First-principles data

Compound  Symmetry  Case  Theory  Remark  Result
clean (0001) surface of ruthenium  -  band of the symmetric Ru-N stretch of N bonded to two C and two Ru (mixed with the Ru-C stretch of CH2 bonded to N and Ru; one mode per cell) at the reacting site after the step NMe2* → MeN=CH2* + H* (earlier: NMe2 is adsorbed alone), 1.0 nm² cell  rev-vdW-DF2  such values missed their lab check in r2SCAN+rVV10; the product may have lower forms  harmonic frequency 433 cm⁻¹
Ge(111), with one H on each top Ge atom  -  etch step (*Ge)GeF3 + H2O(g) → *GeH + GeF3(OH)(g) (H2O breaking the last Ge-Ge back bond; once the site has reacted with 2 HF), 1.25 nm² cell  r2SCAN+rVV10  its k-points omit Γ, so the gap may be too wide  vacuum-referenced highest occupied eigenvalue of the slab prior to the step -5.44 eV; vacuum-referenced lowest unoccupied eigenvalue of the slab prior to the step -3.98 eV
ceria (CeO2)  -  Ti interstitial (Ti_{i}), with the pure elements as reservoirs  hybrid DFT (HSE06)  a lower state may be missing; a hybrid suits this metal reservoir poorly; not checked against measurements  formation energy (E_F = E_g/2) -4.53 eV; thermodynamically stable charge state at E_F = E_VBM + E_g/2 4 e; E_f(q = +4, E_F = E_VBM) -11.79 eV; E_f(q = +2, E_F = E_VBM) -6.70 eV; E_f(q = +1, E_F = E_VBM) -3.77 eV; E_f(q = 0, E_F = E_VBM) -0.79 eV
regular O atom near the interface of SiO2 on Si0.75Ge0.25(001) strained to Si  -  0.5 Å into the amorphous SiO2 from interface 2, total charge +1, reaction: H in a bond of the channel → H on the interface's O  hybrid DFT (HSE06)  one path at one site in one model; an end point may not be fully relaxed; more than one step, with one saddle converged; not checked against measurements  energy of the transition state relative to the final state 1.19 eV
non-crystalline Ga-Zn oxide of metal composition Ga:Zn = 5:1  -  Zn atom (with a share of the trapped electrons; neighbours O at 1.93, 2.00 and 2.12 Å; nearest metal Ga at 2.58 Å; 1.67 Å from the defect) at an O vacancy with one H 2.4 Å away (charge -1; as H on metal; the missing O was bonded to 2 Ga and 1 Zn; the metals nearest to the vacant site are Ga at 1.5 Å, Zn at 1.7 Å, Ga at 2.1 Å, Ga at 2.6 Å and Ga at 2.9 Å)  LAK ΔSCF on r2SCAN geometries  not checked against measurements; a learned potential made the glass; metals trap two of the electrons; without the cell's charged background, about 0.2 eV higher per unit of positive charge  Zn 2p core-level shift (CLS) from the mean Zn binding energy in the pristine film -0.52 eV
α-Ga2O3 (R-3c) with In on 3.12% of the Ga sites (1.3×10²¹ cm⁻³)  -  periodic array of neutral dopants, at the undoped r2SCAN lattice, no spin-orbit coupling  LAK on r2SCAN geometries  not checked against measurements  host-band free-carrier count per dopant 0.00
Sn(NMe2)4 adsorbed on a free monolayer of h-BN  -  coverage 0.74 per nm², intact  rev-vdW-DF2//r2SCAN+rVV10  not checked against measurements  adsorbate binding energy E_b (more negative = stronger binding) -0.61 eV
cyclo[CH2CH2CHCHCH] adsorbate on Al-terminated D023-ZrAl3(110)  -  -  rev-vdW-DF2  -  nearest-neighbour C_ads–Al_surf distance 2.11 Å; longest carbon-carbon bond length in the adsorbate 1.56 Å
dissociation of adsorbed Ir(CH2CHCH2)(CO)3 to adsorbed Ir(CO)3 and CH2CHCH2 on the Ir(211) surface with NH preadsorbed at a coverage of 7.7 nm⁻²  -  1.82 nm² cell  rev-vdW-DF2  the barrier may be far too high, as the path may not begin at the reactant's lowest pose  iridium-carbon distance in the activated complex (bond being broken) 2.53 Å; ν_imag of the transition state (magnitude, slab frozen) 105 cm⁻¹; Bader charge on the adsorbate in the transition state (net) -0.79 e; ZPVE correction to the forward barrier height -0.04 eV
amorphous 1:3:2 indium-gallium-zinc oxide  -  Ga atom (bonded to 4 O; 3.24 Å from the defect) at an O vacancy with one H 3.9 Å away (charge -1; as H on metal; the missing O was bonded to 2 Ga and 1 Zn; the metals nearest to the vacant site are Zn at 1.2 Å, Ga at 1.8 Å, Ga at 2.2 Å, Zn at 3.1 Å and Zn at 3.6 Å)  DFT (r2SCAN)  not checked against measurements; a learned potential made the glass; metals trap two of the electrons, and in HSE06 such forms are almost never as stable as charge +1; includes a lasting rearrangement of the glass; without the cell's charged background, about 0.2 eV higher per unit of positive charge; with the core hole its sign may differ  Ga 1s binding energy shift in the initial-state approximation, relative to the Ga mean in the pristine film -0.10 eV; initial-state gallium 1s core-electron binding energy minus that of the same atom without the defect 0.05 eV
AlN  -  Hf-vacancy pair (Hf_{Al}–Va_{N}), charge -1, spin 1/2, about C1 symmetry, nucleus: Al with 4 N at 1.87 to 1.90 Å, 5.28 Å from the atom with the most spin  hybrid DFT (HSE06)  the isotropic part lacks core polarization  ²⁷Al principal hyperfine constant A_ii (smallest in magnitude) 24.9 MHz; principal ²⁷Al hyperfine coupling of second-largest magnitude 25.1 MHz; largest-magnitude principal value of the ²⁷Al hyperfine tensor 30.8 MHz
non-crystalline Ga-Zn oxide of metal composition Ga:Zn = 1:1  -  O atom (neighbours Ga at 1.83 Å (which has 4 O), Ga at 1.88 Å (4 O), Ga at 2.11 Å (5 O)), defect-free, quenched sample 7, 1 eV broadening, energy scale calibrated to ZnO's measured peak  r2SCAN with a full core hole  such values missed their lab check; a learned potential made the glass  O K-edge absorption onset at a cross section of 0.25 Mb 532.51 eV; center of mass of the O K-edge XAS spectrum between 528 and 548 eV 538.58 eV; energy position of peak 1 of 2 in the O K-edge X-ray absorption near-edge structure 534.2 eV; O K-edge XAS peak position (peak 2 of 2) 540.2 eV
wurtzite GaN with 12.5% Mg and 4.17% W on the cation sublattice  -  stress-free, one quasi-random Ga40Mg6W2N48 cell, single domain  DFT (PBEsol)  not checked against measurements  piezoelectric stress constant e33 0.94 C/m2; piezoelectric stress constant e31 -0.42 C/m2; piezoelectric stress constant e15 -0.26 C/m2; clamped-film piezoelectric coefficient e31,f -0.71 C/m2
ZrPbO3  Pbam  vanadium replacing Pb, on the 4h site with 8 O neighbours at a mean 2.73 Å, in the growth that favours it most, with chemical potentials relative to the elements of -3.65 eV for V and 0 eV for Pb  r2SCAN with HSE06 band edges  not checked against measurements  E_f(q = -3, E_F = E_VBM) 14.00 eV; formation energy (E_F = E_g/2) 2.19 eV
amorphous 3:1:1 indium-gallium-zinc oxide  -  O atom (bonded to 2 In and 2 Zn; 3.15 Å from the defect) at an O vacancy (charge +2; the missing O was bonded to 3 In and 1 Zn; nearest metals In at 2.2 Å, In at 2.4 Å, Zn at 2.7 Å, In at 2.7 Å and Zn at 2.9 Å)  LAK on r2SCAN geometries  such values missed their lab check; a learned potential made the glass  ¹⁷O QCC (C_Q) -2.19 MHz
alpha-Al2O3  -  Re replacing Al (Re_{Al}), charge +2, spin 1, about C1 symmetry, nucleus: O with 1 Re at 1.90 Å and 3 Al at 1.90 to 2.11 Å, 1.9 Å from the atom with the most spin  r2SCAN on HSE06 geometries  -  N↑ − N↓ in the atom's Voronoi cell 0.094 electrons
4H-SiC(0001), with one H on each top Si atom  -  band of the rock of CH3 bonded to N (mixed with the antisymmetric N-C stretch of CH3 bonded to N; the 2nd highest in wavenumber of 3 such; 4 modes per cell) at the reacting site after the step Si-H* + Hf(NMe2)4 → Si-Hf(NMe2)3* + HNMe2, 1.0 nm² cell  r2SCAN+rVV10  the product may have lower forms  harmonic vibrational frequency of the band's lowest mode 1139 cm⁻¹; maximum harmonic wavenumber among the band's modes 1153 cm⁻¹
HF adsorbed on Si-terminated IrSi(011) (axes b < a < c) carrying 10.2 preadsorbed F per nm²  -  1.57 nm² cell  r2SCAN+rVV10//rev-vdW-DF2  the same calculation in rev-vdW-DF2 missed its lab check on clean surfaces; the surface itself rearranges; the layer rearranges into a lower form than its reference; an adsorbed state may be short-lived; the layer has a lower arrangement that the search missed; the search may have missed a lower arrangement of the layer; may include a further rebuilding of the surface  adsorption energy ΔE_ads (exothermic negative) -0.39 eV; weakening of adsorption relative to the clean surface (positive if weaker) 0.00 eV
amorphous In-Ga-Zn oxide (In:Ga:Zn = 1:2:1)  -  O atom (bonded to 2 In and 1 Ga; 2.83 Å from the defect) at an O vacancy holding one H (charge -1; as H on metal; the missing O was bonded to 1 In and 2 Ga; nearest metals Ga at 1.7 Å, Ga at 2.1 Å, Ga at 2.5 Å, In at 3.2 Å and In at 3.4 Å)  HSE06 on r2SCAN geometries  such values missed their lab check; a learned potential made the glass; metals trap two of the electrons, and in HSE06 such forms are almost never as stable as charge +1; includes a lasting rearrangement of the glass  ¹⁷O QCC (C_Q) 5.90 MHz
zinc-blende GaAs  F-43m  interstitial Ta, charge +1, spin 1, about C3v symmetry, nucleus: As with 4 Ga at 2.45 to 2.59 Å and 1 Ta at 2.89 Å, 2.89 Å from the atom with the most spin, mean of 3 alike  r2SCAN on HSE06 geometries  the isotropic part lacks core polarization; in a test radical the isotropic part was over 25% off the all-electron value  ⁷⁵As isotropic hfcc -9.09 MHz; ⁷⁵As dipolar hyperfine coupling A_dip (A∥ = A_iso + 2A_dip) 8.00 MHz
Si0.5Ge0.5(100)-(2×1), with one H on each dimer atom  -  reaction Si-H* + SiH2(NEt2)2 → Si-SiH2(NEt2)* + HNEt2 (ligand exchange on a hydrogen-ended surface), 1.22 nm² cell  r2SCAN+rVV10  not checked against measurements; one random arrangement of the alloy; the by-product is still bonded  pre-desorption reaction energy, from separated reactants to adsorbed products -0.05 eV; desorption energy of the volatile product 0.10 eV
(-111)-oriented monoclinic ZrO2 after surface hydroxylation (4.5 × 10¹⁴ OH/cm² in bridging sites)  -  N atom (bonded to 2 C and Ti, and to Zr of the surface; N-C 1.47 Å, N-Ti 2.05 Å, N-surface Zr 2.38 Å) of intact adsorbed Ti(NMe2)4, coverage 0.75 per nm²  r2SCAN on r2SCAN+rVV10 geometries  a bond of the surface opens  N Bader charge (ground state) -1.29 e; Bader charge on core-ionised N, counting the hole's positive charge -1.22 e; adsorbate's uptake of Bader electrons in response to core ionisation (overstates the charge transfer) 0.18
amorphous 4:1:1 indium-gallium-zinc oxide  -  O atom (bonded to 1 In, 1 Ga and 1 Zn; 3.35 Å from the defect) at an O vacancy holding one H (charge +1; as H on metal; the missing O was bonded to 3 In and 1 Zn; nearest metals In at 2.2 Å, In at 2.3 Å, Zn at 2.5 Å, In at 2.6 Å and Ga at 3.3 Å)  DFT (r2SCAN)  not checked against measurements; a learned potential made the glass; without the cell's charged background, about 0.2 eV higher per unit of positive charge; with the core hole its sign may differ  O 1s binding energy shift in the initial-state approximation, relative to the O mean in the pristine film 0.53 eV; initial-state oxygen 1s core-electron binding energy minus that of the same atom without the defect 0.24 eV
Rh(C2H4)2(acac) on Rh(111) with 10.2 H atoms nm⁻² preadsorbed  -  1.57 nm² cell, acac: acetylacetonate  rev-vdW-DF2  this method missed its lab check on clean surfaces; it may split as it lands  weakening of adsorption relative to the clean surface (positive if weaker) 0.35 eV